Computed values

ordered Ta0.25Nb0.75B [Pm-3m] by HSE06 => computed energy band gap 0.0 eV
Cs2MoO2S2 [C2/c], (001) surface plane, thickness t = 4.4 Å by SG4 => computed energy band gap 2.7 eV
Ti2VN3 [P21/m], (010) surface, 8.8 Å film by optB88-vdW => computed energy band gap 0.0 eV
Al2SiTe [I-42d], (110) surface plane, thickness t = 18.9 Å by HSE06 => computed energy band gap 1.1 eV
barium gold germanide BaAu3Ge, (100) slab, roughly 12 angstroms thick, using the ordered phase's crystallographic axes by HSE06 => computed energy band gap 0.0 eV
lithium barium aluminum fluoride LiBaAlF6 [P312], (11-20) surface plane, thickness t = 7.7 Å by HSE06 => computed energy band gap 7.8 eV
lanthanum tin oxide La4Sn2O [I4/mmm] by HSE06 => computed energy band gap 0.0 eV
cesium rubidium selenide CsRbSe [P4/nmm] by GW (G₀W₀@HSE06) => computed energy band gap 3.4 eV
Ta2W3Mo2, (10-11) film, about 11 Å thick (on the ordered crystal's own axes), with Al for the outermost Ta by HSE06 => computed energy band gap 0.0 eV
barium titanium tin oxide Ba2TiSnO6 [P4/mmm] by HSE06 => computed energy band gap 4.1 eV
tin copper oxide Sn3CuO4 [Amm2], isolated sheet, layer count 2 by HSE06 => computed energy band gap 0.0 eV
Cs2KCrBr6 [Fm-3m], (110) surface, 7.9 Å film by HSE06 => computed energy band gap 3.0 eV